First-principles data

| compound | space group | theory | average DOS within approximately ±0.2 eV of the Fermi level [states/eV per atom] | maximum local spin moment [μB] | largest orbital moment magnitude on any atom [μB] |
|---|---|---|---|---|---|
| TiReSSe$_{3}$ | P3m1 | r2SCAN+D3(BJ)+SOC | 0.522 | 0.573 | 0.142 |